Computed values

Compound; Space group; Theory; Result
monoclinic Rb2KTl3Cl6; C2/m; r2SCAN+rVV10; "mean on site force constant (Rb) 37 N/m; mean on site force constant (K) 33 N/m; mean on site force constant (Tl) 26 N/m; mean on site force constant (Cl) 29 N/m"
RbO2H2F; P-421m; DFT-r2SCAN; "mean on site force constant (Rb) 38 N/m; mean on site force constant (O) 412 N/m; mean on site force constant (H) 231 N/m; mean on site force constant (F) 62 N/m"
triclinic C6H5O2N; P-1; r2SCAN+rVV10; "mean on site force constant (C) 819 N/m; mean on site force constant (H) 212 N/m; mean on site force constant (O) 462 N/m; mean on site force constant (N) 656 N/m"
cubic Ba2ScIrO6; Fm-3m; DFT-r2SCAN; "mean on site force constant (Ba) 105 N/m; mean on site force constant (Sc) 187 N/m; mean on site force constant (Ir) 659 N/m; mean on site force constant (O) 160 N/m"
tetragonal Ca4GeP4; P4_2/nmc; DFT-r2SCAN; "mean on site force constant (Ca) 74 N/m; mean on site force constant (Ge) 205 N/m; mean on site force constant (P) 108 N/m"
monoclinic Sr2ZnBiN; P2_1/m; r2SCAN+rVV10; "mean on site force constant (Sr) 78 N/m; mean on site force constant (Zn) 136 N/m; mean on site force constant (Bi) 93 N/m; mean on site force constant (N) 131 N/m"
hexagonal CuAuGa2O4; P-6m2; DFT-r2SCAN; "mean on site force constant (Cu) 168 N/m; mean on site force constant (Au) 178 N/m; mean on site force constant (Ga) 272 N/m; mean on site force constant (O) 239 N/m"
rhombohedral BaMg2V2O8; R-3; DFT-r2SCAN; "mean on site force constant (Ba) 64 N/m; mean on site force constant (Mg) 163 N/m; mean on site force constant (V) 816 N/m; mean on site force constant (O) 247 N/m"
monoclinic Ba2YAlO5; P2_1/c; DFT-r2SCAN; "mean on site force constant (Ba) 100 N/m; mean on site force constant (Y) 251 N/m; mean on site force constant (Al) 444 N/m; mean on site force constant (O) 173 N/m"
trigonal YAgP2S6; P-31c; r2SCAN+rVV10; "mean on site force constant (Ag) 15 N/m; mean on site force constant (Y) 142 N/m; mean on site force constant (P) 373 N/m; mean on site force constant (S) 150 N/m"
NaBa3IrO6; R-3c; DFT-r2SCAN; "mean on site force constant (Na) 64 N/m; mean on site force constant (Ba) 104 N/m; mean on site force constant (Ir) 612 N/m; mean on site force constant (O) 139 N/m"
rhombohedral La6RhO12; R-3; DFT-r2SCAN; "mean on site force constant (La) 190 N/m; mean on site force constant (Rh) 497 N/m; mean on site force constant (O) 131 N/m"
monoclinic Cd2Zn2Te3Se; C2; r2SCAN+rVV10; "mean on site force constant (Cd) 81 N/m; mean on site force constant (Zn) 87 N/m; mean on site force constant (Te) 118 N/m; mean on site force constant (Se) 120 N/m"
rhombohedral Mg2FeNbO6; R3; r2SCAN+U; "mean on site force constant (Mg) 167 N/m; mean on site force constant (Fe) 249 N/m; mean on site force constant (Nb) 500 N/m; mean on site force constant (O) 211 N/m"
cubic Tl2PdCl6; Fm-3m; r2SCAN+rVV10; "mean on site force constant (Tl) 19 N/m; mean on site force constant (Pd) 373 N/m; mean on site force constant (Cl) 82 N/m"
rhombohedral VSb3Se8; R-3m; r2SCAN+rVV10; "mean on site force constant (V) 151 N/m; mean on site force constant (Sb) 138 N/m; mean on site force constant (Se) 94 N/m"
hexagonal WRu3; P-6m2; DFT-r2SCAN; "mean on site force constant (W) 226 N/m; mean on site force constant (Ru) 200 N/m"
cubic BaPtGe; P2_13; DFT-r2SCAN; "mean on site force constant (Ba) 57 N/m; mean on site force constant (Pt) 144 N/m; mean on site force constant (Ge) 148 N/m"
monoclinic Rb2CeSc2S6; C2/m; r2SCAN+rVV10; "mean on site force constant (Rb) 35 N/m; mean on site force constant (Ce) 198 N/m; mean on site force constant (Sc) 128 N/m; mean on site force constant (S) 100 N/m"
Ba2CoMoO6; Fm-3m; r2SCAN+U; "mean on site force constant (Ba) 112 N/m; mean on site force constant (Co) 139 N/m; mean on site force constant (Mo) 534 N/m; mean on site force constant (O) 173 N/m"
triclinic Er2(SeO3)3; P-1; DFT-r2SCAN; "mean on site force constant (Er) 222 N/m; mean on site force constant (Se) 572 N/m; mean on site force constant (O) 237 N/m"
hexagonal BiTa7O19; P-6c2; DFT-r2SCAN; "mean on site force constant (Bi) 132 N/m; mean on site force constant (Ta) 483 N/m; mean on site force constant (O) 242 N/m"
MgZn4S5; P3m1; DFT-r2SCAN; "mean on site force constant (Mg) 132 N/m; mean on site force constant (Zn) 108 N/m; mean on site force constant (S) 147 N/m"
hexagonal La3AgSiS7; P6_3; DFT-r2SCAN; "mean on site force constant (Ag) 101 N/m; mean on site force constant (La) 107 N/m; mean on site force constant (Si) 301 N/m; mean on site force constant (S) 122 N/m"
olivine-type Mg2SnS4; -; DFT-r2SCAN; "mean on site force constant (Mg) 73 N/m; mean on site force constant (Sn) 254 N/m; mean on site force constant (S) 125 N/m"
trigonal CuNiInF6; P-31c; r2SCAN+U; "mean on site force constant (Cu) 47 N/m; mean on site force constant (Ni) 228 N/m; mean on site force constant (In) 312 N/m; mean on site force constant (F) 103 N/m"
monoclinic Ta2O5; C2/m; r2SCAN+rVV10; "mean on site force constant (Ta) 514 N/m; mean on site force constant (O) 242 N/m"
LiPr2OsO6; P21/c; DFT-r2SCAN; "mean on site force constant (Li) 48 N/m; mean on site force constant (Pr) 195 N/m; mean on site force constant (Os) 654 N/m; mean on site force constant (O) 187 N/m"
tetragonal Zn2SiS4; I-42m; DFT-r2SCAN; "mean on site force constant (Zn) 108 N/m; mean on site force constant (Si) 313 N/m; mean on site force constant (S) 170 N/m"
tetragonal ZrSiS; P4/nmm; DFT-r2SCAN; "mean on site force constant (Zr) 210 N/m; mean on site force constant (Si) 160 N/m; mean on site force constant (S) 149 N/m"
tetragonal La2MnCuAs2O2; P-4m2; DFT-r2SCAN; "mean on site force constant (La) 166 N/m; mean on site force constant (Mn) 118 N/m; mean on site force constant (Cu) 61 N/m; mean on site force constant (As) 107 N/m; mean on site force constant (O) 130 N/m"
monoclinic Bi2In4S9; P2_1/m; r2SCAN+rVV10; "mean on site force constant (Bi) 105 N/m; mean on site force constant (In) 130 N/m; mean on site force constant (S) 113 N/m"